First-principles data

1. initially clean Ru(0001) after adsorption of 7.9 N atoms per nm², removal of one surface atom as Ru(g), surface area of 0.76 nm² per cell: rev-vdW-DF2//r2SCAN+rVV10 (remark: not checked against measurements; an upper bound) removal energy (at the easiest site found, with any ligands taken from the surface) 9.05 eV
2. hydroxyl-terminated α-Al2O3(0001) (15.3 μ-OH/nm²), band of the rock of CH3 bonded to Si (mixed with the bend of OH bonded to two Al; the highest in wavenumber of 3 such; 3 modes per cell) at the reacting site after the step O-H* + SiMe3Cl → O-SiMe3* + HCl, in-plane cell area of 1.4 nm²: r2SCAN+rVV10 (remark: not checked against measurements; the product may have lower forms) infrared intensity (per cell, field normal to the surface) 23 km/mol
3. substitutional nitrogen impurity (N_O) in amorphous InGaZnO4, net defect charge 0, nitrogen forming bonds of 1.91 and 1.91 Å to gallium and 2.07 Å to zinc: r²SCAN (remark: a learned potential made the glass) Bader charge of that N -1.14 e
4. Si3N4, nitrogen recoil atom, beta-Si3N4, struck atom on a threefold rotation axis, 3 bonds to Si, box of 182 atoms at 0 K, initial kinetic energy 17.2 eV directed away from one bonding partner at approx. 3° to the bond line, 58° from the vector to a bonded atom, polar angle 92° from c, N atom 2.5 Å ahead and 1.2 Å off the recoil line, single simulation: r2SCAN molecular dynamics potential energy over the perfect crystal's (at 2.98 fs) 2.62 eV, potential energy over the perfect crystal's (at 3.78 fs) 3.67 eV, potential energy over the perfect crystal's (at 5.46 fs) 5.66 eV, potential energy over the perfect crystal's (at 8.29 fs) 7.74 eV, potential energy over the perfect crystal's (at 11.5 fs) 9.06 eV, potential energy over the perfect crystal's (at 17.7 fs) 10.66 eV
5. polar dissociation of an isolated HfH2Cl molecule to HfHCl⁺ and H⁻ by electron impact: r2SCAN-D4//ωB97X-D3(BJ) (remark: not checked against measurements) thermochemical threshold energy at 0 K 9.64 eV
6. the first intermediate in the aqueous cleavage of the In-O bond of In(OH)2(H2O)-OSn(OH)3 (a cluster model of an oxide of In, Ga, Zn or Sn, such as IGZO or ITO) by oxalic acid, 3 further explicit waters, etchant at 1 mol/L, a path on which the metal first binds the new group; at this point: with the bond whole and a new group other than water on the metal: B3LYP-D4/C-PCM In-O distance (bond to the leaving group) 2.078 Å
7. polar orthorhombic (Pca21) ZrO2 with Dy on 6.25% of the cation sites and compensating vacancies on 1.56% of the O sites, stress-free, one quasi-random Zr30Dy2O63 cell, uniform polarization reversal with the polar and spacer layers swapping roles: r²SCAN (remark: not checked against measurements) switching barrier 32.4 meV per formula unit, energy of the reversed state relative to the start, with the dopants left in place 15.7 meV per formula unit, spontaneous polarization (half the charge switched along c) 45.5 μC/cm²
8. gaseous phosphorus pentafluoride (PF5), F atom (bonded to P; F-P 1.54 Å; one of 3 alike), in the isolated-molecule limit: HSE06 ΔSCF on r2SCAN+rVV10 geometries core-level F 1s binding energy (from the vacuum level, calibrated to one measured line) 695.27 eV, core-level F 1s binding-energy shift (relative to F bonded to H in gaseous HF) 0.96 eV
9. α-Fe, substitutional In atom (In_Fe): PBEsol local moment on the solute 0.0 μB, change in the total moment from the defect -3.6 μB
10. ScGe (space group Cmcm), (110) top surface, current in that plane and perpendicular to [001], single crystal with fully diffuse surfaces: r2SCAN + a Boltzmann size-effect model (remark: not checked against measurements; its bulk resistivity comes from a calculation that missed its lab check) square-wire resistivity at 295 K (5 nm wide) 125 μΩ cm, square-wire resistivity at 295 K (10 nm wide) 78.7 μΩ cm, square-wire resistivity at 295 K (20 nm wide) 56.3 μΩ cm
11. Cl-terminated Si(100)-(2×1) (one Cl per dimer atom), surface Si atom (bonded to Cl and Si, and to 2 O of the adsorbate; 1.3 Å below the adsorbate-free surface's top heavy atom; one of 2 alike) beside reacted RuO4 (split into Ru (on Si) and 4 × O (on Si)), adsorbed at a surface density of 0.85 × 10¹⁴ per cm²: r2SCAN ΔSCF on r2SCAN+rVV10 geometries (remark: its lab check passed, but had no case like this; other products may be lower) core-level Si 2p3/2 binding energy (from the vacuum level of the adsorbate-free surface, calibrated to one measured line) 107.87 eV, core-level Si 2p3/2 binding-energy shift (relative to the substrate's own line) 2.95 eV, initial-state part of the Si 2p3/2 shift (relative to the substrate's own line) 2.02 eV, final-state (screening) part of the Si 2p3/2 shift (relative to the substrate's own line) 0.93 eV
12. Ir (space group Fm-3m), cleavage on the (310) plane, with a stepped cut in a cell of 7.19 × 7.19 Å at 115°: PBEsol on rescaled r2SCAN geometries (remark: not checked against measurements) relaxed work of separation (both faces together, for the lowest structure found in r2SCAN) 6.97 J/m²